formula	space group	functional	D(E) averaged from about 0.4 eV below to about 0.4 eV above EF [states/eV per atom]
Ag3Au2CuSn6 intermetallic	R-3	GGA-PBEsol	0.360